{"compound": "amorphous In-Ga-Zn oxide (In:Ga:Zn = 2:3:1)", "system": "O atom (bonded to 2 In and 2 Ga at 1.90 to 2.30 Å), defect-free, quenched sample 6", "method": "DFT (r2SCAN)", "remark": "such values missed their lab check; a learned potential made the glass", "¹⁷O quadrupole coupling constant (C_Q) [MHz]": 2.97, "EFG tensor asymmetry": 0.80}
{"compound": "amorphous In-Ga oxide (In:Ga = 3:1)", "system": "O atom (bonded to 3 In; to 4 In without the defect; 3.35 Å from the defect) at interstitial H (charge -1; as a hydroxyl; nearest metals In at 2.6 Å, In at 2.6 Å, In at 3.0 Å, In at 3.0 Å and Ga at 3.2 Å)", "method": "HSE06 on r2SCAN geometries", "remark": "such values missed their lab check; a learned potential made the glass; it may ionize in a larger cell; metals trap two of the electrons, and in HSE06 such forms are almost never as stable as charge +1; includes a lasting rearrangement of the glass", "¹⁷O quadrupole coupling constant (C_Q) [MHz]": 5.47}